Calculated properties

crystal	method	remark	result
B3 BeTe (110)/cubic SiGe (110) interface	r2SCAN+rVV10 with HSE06 band edges	not checked against measurements	E_v(BeTe) - E_v(SiGe) -0.80 eV; E_c(BeTe) - E_c(SiGe) 0.58 eV
R-3c Fe2O3(0001) on F-43m AlSb(111)B	r2SCAN+rVV10 with HSE06 band edges	-	E_v(Fe2O3) - E_v(AlSb) -1.96 eV; E_c(Fe2O3) - E_c(AlSb) -0.07 eV